Calculated properties

1. free-standing (011) slab of polar orthorhombic (Pca21) HfO2 with 8 cation layers, polar direction c, 37 Å² surface cell with 1 H⁺ attached to the negative face and 1 F⁻ to the positive face: r2SCAN+rVV10 (remark: not checked against measurements) mean bond length of oxygen with 2 cation neighbours on the negatively polarised face 2.05 angstrom, average net Bader charge of O with 2 cation neighbors at the P− surface -1.31 e, mean bond length of oxygen with 3 cation neighbours on the negatively polarised face 2.11 angstrom, average net Bader charge of O with 3 cation neighbors at the P− surface -1.31 e, mean metal–OH distance for OH bonded to 2 metal atoms at the negative polar face 2.19 angstrom, mean net charge from Bader analysis of OH with 2 cation neighbours on the polarisation's negative face -0.71 e
2. unsupported 5-cation-layer Hf0.5Zr0.5O2 (111) slab cleaved from the centrosymmetric orthorhombic Pbcn phase, indices in the a, b, c = 4.9, 5.7, 5.2 Å setting, Hf/Zr alternating plane by plane, after adsorption of 2 H2O per side per 48 Å² cell: r2SCAN+rVV10 (remark: not checked against measurements; sensitive to the arrangement of H) mean M–(μ_2-O) bond distance on the face with the higher vacuum energy level 2.00 angstrom, mean net atomic charge from Bader analysis for oxygen bonded to 2 cations at the surface with the higher vacuum energy level -1.29 e, mean M–(μ_3-O) bond distance on the face with the higher vacuum energy level 2.12 angstrom, mean net atomic charge from Bader analysis for oxygen bonded to 3 cations at the surface with the higher vacuum energy level -1.35 e, ⟨d(OH–cation)⟩ for OH bound to 1 cation (higher-vacuum-level surface) 2.02 angstrom, mean net charge per OH from Bader analysis (bound to 1 cation, higher-vacuum-level face) -0.67 e
3. a free-standing (011) film of 8 cation layers cut from polar orthorhombic (Pca21) ZrO2, polar axis c, at +1.5% biaxial strain, with 1 × (OH⁻ added on the positive face and H⁺ added on the negative face) per 39 Å² cell: r2SCAN+rVV10 (remark: not checked against measurements) average bond length d_avg of O coordinated to 2 metal atoms at the surface with positive polarization charge 2.00 angstrom, mean Bader charge q_B of μ_2-O at the surface on the positive side of the polarization -1.26 e, average bond length d_avg of O coordinated to 3 metal atoms at the surface with positive polarization charge 2.12 angstrom, mean Bader charge q_B of μ_3-O at the surface on the positive side of the polarization -1.30 e, average M–OH bond length for OH attached to 1 metal center at the P+ surface 1.94 angstrom, mean Bader charge on OH bonded to 1 cation at the positive polar face -0.64 e
4. a free-standing (112) film of 3 cation layers cut from anatase (I41/amd) TiO2, bare: r2SCAN+rVV10 (remark: not checked against measurements) mean cation–O bond length for 2-coordinate O at the surface 1.84 angstrom, mean Bader charge of 2-coordinate oxygen at the surface -1.07 e, mean cation–O bond length for 3-coordinate O at the surface 1.95 angstrom, mean Bader charge of 3-coordinate oxygen at the surface -1.15 e